## KAcSn2O6 (P4/mmm)
HSE06 hybrid DFT results
calculated Eg^dir: 3.05 eV

## Li4CuO2F3 (C2/m, No. 12)
HSE06 hybrid DFT results
calculated Eg^dir: 3.19 eV